DFT results

A Ga atom (bonded to 4 O; 2.81 Å from the defect) at interstitial H (charge +1; as a hydroxyl; nearest metals Zn at 2.3 Å, Zn at 2.6 Å, Zn at 2.6 Å, Zn at 2.7 Å and Ga at 2.8 Å) in amorphous-phase InGaZnO4 was studied in HSE06 on r²SCAN geometries (remark: such values missed their lab check; a learned potential made the glass), where its quadrupole coupling C_Q of ⁷¹Ga equals 10.4 MHz.